Relaxed structures from a DFT study of these cases:
- an N dangling bond (backed by three Ga) with S in place of the N near the interface of Si3N4 on the polar faces of GaN
- an N dangling bond (backed by three Ga) near the interface of Si3N4 on the polar faces of GaN

They can include metastable forms and reference structures, such as a clean host or a free molecule. Learned potentials proposed many of the starting structures, and made any amorphous part.

A periodic cell (Ga75H20N145SSi50, charge +2), relaxed in HSE06:
291
Lattice="11.4786 0 0 -0.4415 11.4701 0 -0.2932 -0.2245 23.9293" pbc="T T T"
N 10.198 1.265 0.433
N 0.032 6.631 0.536
S 7.474 10.4 0.579
N 9.189 4.389 0.679
N 6.973 2.034 0.81
N 3.828 2.725 0.834
N 0.763 3.583 0.826
N 6.124 5.003 0.758
N 2.193 8.851 0.831
N 10.613 9.619 0.794
N 4.255 11.104 0.767
N 1.677 0.444 0.889
N 3.04 5.772 0.898
N 8.335 7.301 0.922
N 5.234 8.05 0.887
Ga 8.74 2.497 1.253
Ga 6.421 0.377 1.429
Ga 0.414 1.726 1.367
Ga 5.667 3.22 1.422
Ga 10.947 4.881 1.417
Ga 4.741 6.251 1.426
Ga 1.77 7.039 1.374
Ga 10.148 7.837 1.361
Ga 0.894 10.169 1.409
Ga 9.442 11.034 1.372
Ga 3.366 0.926 1.472
Ga 2.567 4.077 1.475
Ga 7.854 5.52 1.468
Ga 3.93 9.342 1.5
Ga 6.974 8.467 1.556
N 0.363 1.751 3.341
N 8.802 2.503 3.267
N 10.968 4.835 3.337
N 10.114 7.849 3.316
N 9.254 10.945 3.308
N 6.536 0.199 3.365
N 3.48 0.955 3.412
N 5.651 3.268 3.376
N 2.571 4.006 3.413
N 7.876 5.546 3.383
N 4.815 6.317 3.388
N 1.696 7.092 3.354
N 7.009 8.606 3.441
N 3.919 9.367 3.413
N 0.833 10.128 3.372
Ga 1.687 0.458 4.001
Ga 10.1 1.252 4.01
Ga 7.017 2.002 3.955
Ga 3.902 2.741 4.042
Ga 0.803 3.518 4.011
Ga 9.215 4.267 3.989
Ga 6.104 5.034 4.034
Ga 3.025 5.809 3.995
Ga -0.048 6.599 4.025
Ga 8.363 7.33 4.023
Ga 2.135 8.861 4.034
Ga 10.551 9.639 3.995
Ga 7.465 10.428 3.972
Ga 5.231 8.085 4.065
Ga 4.349 11.158 4.059
N 7.01 1.986 5.924
N 9.218 4.275 5.937
N 10.536 9.646 5.944
N 7.459 10.414 5.93
N 1.692 0.459 5.967
N 10.098 1.227 5.962
N 3.904 2.744 5.987
N 0.813 3.512 5.961
N 6.117 5.033 5.97
N 3.025 5.806 5.955
N -0.062 6.582 5.967
N 8.347 7.345 5.957
N 5.233 8.095 5.992
N 2.136 8.874 5.977
N 4.349 11.161 5.997
Ga 6.568 0.206 6.594
Ga 3.451 0.965 6.627
Ga 0.385 1.733 6.632
Ga 8.764 2.494 6.589
Ga 5.678 3.242 6.596
Ga 2.579 4.025 6.609
Ga 10.981 4.789 6.598
Ga 7.888 5.553 6.569
Ga 4.787 6.3 6.608
Ga 1.715 7.084 6.603
Ga 10.107 7.876 6.607
Ga 7.01 8.628 6.573
Ga 3.901 9.371 6.616
Ga 0.815 10.151 6.628
Ga 9.217 10.91 6.605
N 8.761 2.496 8.54
N 5.67 3.234 8.549
N 10.993 4.789 8.55
N 7.882 5.565 8.505
N 1.72 7.085 8.544
N 7 8.628 8.517
N 6.553 0.191 8.556
N 3.45 0.964 8.582
N 0.392 1.727 8.602
N 2.58 4.017 8.569
N 4.789 6.287 8.555
N 10.11 7.902 8.554
N 3.896 9.355 8.554
N 0.82 10.147 8.596
N 9.216 10.908 8.566
Ga 9.205 4.299 9.129
Ga -0.054 6.6 9.142
Ga 8.335 7.354 9.121
Ga 5.239 8.082 9.14
Ga 10.088 1.226 9.193
Ga 6.997 1.974 9.185
Ga 3.901 2.746 9.214
Ga 0.833 3.513 9.242
Ga 6.131 5.016 9.157
Ga 3.016 5.799 9.204
Ga 2.136 8.857 9.221
Ga 7.447 10.395 9.186
Ga 4.325 11.139 9.176
Ga 1.709 0.441 9.284
Ga 10.546 9.677 9.279
N 8.342 7.375 11.038
N 10.066 1.241 11.136
N 9.198 4.337 11.055
N 6.143 4.981 11.115
N -0.061 6.633 11.064
N 5.247 8.041 11.081
N 4.284 11.086 11.116
N 6.995 1.955 11.157
N 3.9 2.75 11.181
N 0.831 3.528 11.246
N 3.008 5.797 11.163
N 2.146 8.827 11.181
N 7.432 10.39 11.157
N 1.72 0.425 11.268
N 10.553 9.738 11.316
Ga 10.957 4.866 11.65
Ga 6.482 0.149 11.714
Ga 8.776 2.56 11.696
Ga 7.875 5.622 11.712
Ga 4.805 6.249 11.703
Ga 10.086 7.895 11.73
Ga 6.999 8.585 11.703
Ga 3.931 9.275 11.743
Ga 0.352 1.708 11.848
Ga 5.675 3.212 11.759
Ga 1.67 7.051 11.813
Ga 3.494 0.949 11.861
Ga 2.609 4.039 11.899
Ga 9.13 10.997 11.857
Ga 0.923 10.1 11.995
H 3.758 1.111 13.45
H 0.212 1.534 13.397
N 6.122 -0.003 13.553
N 8.931 2.949 13.552
N 10.779 5.197 13.585
N 8.068 5.774 13.636
N 5.01 6.089 13.614
N 9.984 7.808 13.631
N 6.973 8.277 13.598
N 1.401 7.102 13.749
N 4.05 8.664 13.746
N 2.985 4.248 13.835
N 9.033 -0.008 13.939
N 5.59 3.12 13.896
H -0.037 4.531 14.002
N 1.551 9.789 13.957
H 6.569 3.362 14.091
Si 9.14 4.569 14.079
H 4.255 9.6 14.125
Si 8.388 7.416 14.158
Si 5.49 7.613 14.203
Si -0.236 6.826 14.265
Si 4.606 4.631 14.381
H 0.459 2.676 14.459
Si 2.38 8.326 14.486
H 9.335 10.971 14.484
Si 5.641 1.322 14.576
Si 6.974 11.162 14.626
Si 8.847 1.707 14.707
N 0.547 3.418 15.157
Si 0.893 10.588 15.248
N 7.273 1.36 15.294
Si 2.141 3.957 15.308
N 1.534 0.801 15.496
N 9.193 4.327 15.747
N 10.674 10.653 15.672
N 4.665 0.498 15.899
N 10.11 1.842 15.901
N 3.32 2.792 15.895
N 5.69 7.647 15.915
N 8.456 7.859 15.865
N 6.584 10.171 15.939
N -0.4 6.785 16.013
N 4.723 4.832 16.106
Si 10.602 3.467 16.174
N 2.802 8.037 16.176
Si -0.097 0.806 16.274
Si 3.033 1.173 16.252
H 9.034 5.118 16.355
N 1.948 5.281 16.421
Si 7.031 8.588 16.464
Si 9.797 7.584 16.897
Si 4.375 7.945 16.904
N 1.282 10.028 16.885
Si 5.279 10.876 16.927
Si 4.566 3.357 17.006
H 6.428 2.05 17.074
Si 3.449 5.417 17.211
Si 0.474 5.763 17.161
Si -0.369 10.199 17.292
N 4.233 9.594 17.514
N 11.067 4.219 17.611
Si 2.501 9.169 17.594
N 5.696 2.35 17.723
H 6.8 6.046 17.835
N 2.589 1.367 17.903
N 10.296 8.915 17.931
N -0.131 0.32 17.998
N 9.394 6.433 18.091
N 4.068 6.711 18.105
N 6.838 0.119 18.192
H 1.927 0.677 18.237
N 3.505 4.005 18.198
N 7.067 8.773 18.182
N 0.593 6.752 18.587
H 8.743 2.142 18.652
Si 7.92 5.99 18.789
Si 2.671 2.726 18.941
Si 7.354 10.364 18.925
Si 10.057 3.891 19.047
N 9.649 2.21 19.105
Si 5.892 1.268 19.164
N 8.351 4.426 19.334
N 2.094 8.852 19.319
Si 10.361 0.687 19.411
Si 10.562 6.51 19.375
N 8.978 10.678 19.481
Si 10.089 9.3 19.626
Si 4.271 6.291 19.826
Si 6.5 8.139 19.755
N 4.96 -0.074 19.942
Si 1.594 7.273 19.93
N 1.31 3.04 19.964
N 3.832 2.286 20.095
N 10.928 4.976 20.075
N 5.418 4.901 20.159
N 2.558 5.866 20.257
N 7.486 6.844 20.251
N 9.878 7.771 20.308
N 4.883 7.927 20.28
N 6.394 2.479 20.369
Si 7.113 4.044 20.435
N 6.647 9.755 20.374
N 2.12 0.333 20.46
Si 1.687 10.073 20.55
Si 1.124 4.667 20.607
N -0.05 9.889 20.583
Si 3.752 0.724 20.784
Si 4.894 3.362 20.761
Si 4.75 9.737 20.788
Si 1.12 1.605 21.041
N 10.986 0.943 21.125
H -0.41 10.698 21.102
Si 8.69 7.337 21.461
N 0.681 7.362 21.537
H 0.145 8.227 21.496
N 3.08 9.896 21.648
N 8.356 0.325 22.089
Si 7.189 10.096 22.064
N 7.356 4.303 22.172
H 7.544 0.921 22.274
N 0.779 4.832 22.317
N 8.178 8.709 22.296
N 4.506 3.634 22.412
N 9.546 6.017 22.358
N 5.438 10.137 22.374
N 4.042 0.941 22.459
Si 9.799 1.271 22.482
N 1.661 2.297 22.533
N 10.118 3.041 22.508
H 5.478 6.113 22.545
Si -0.168 6.234 22.642
Si 8.965 4.389 22.836
Si 5.78 4.722 22.938
Si 3.983 10.822 22.941
Si 3.413 2.408 23.041
Si 0.369 3.356 23.033
H 1.948 8.629 23.74
H 10.249 9.401 23.706
H 7.989 7.219 23.841
H 4.985 7.884 23.799
